| Compound | Case | Method | Remark | Highest harmonic wavenumber of H [cm-1] | Bader charge of H [e] |
|---|---|---|---|---|---|
| H_i in a-InGaZnO4 (quench rate 270 K/ps) | charge -1, with H bonded to In at 1.76 Å, and 2.50 Å from the nearest O | r2SCAN meta-GGA | a learned potential made the glass; this method's wavenumbers just missed their lab check | 1647 | -0.37 |